Computed values

Q: What does HSE06 give for K2LiF3 (C2/c)?
A: The mean interatomic distance between potassium and its 6 nearest neighbouring atoms is 2.659 Å and the mean interatomic distance between lithium and its 6 nearest neighbouring atoms is 2.360 Å.